DFT results

With HSE06, we obtain for InGaB2P4 (Amm2, No. 38) a computed smallest valence-to-conduction band gap at the same k-point of 1.102 eV.

Calculations on Cu2CdSiSeTe3 (Cm) with HSE06 yield a computed smallest valence-to-conduction band gap at the same k-point of 1.261 eV.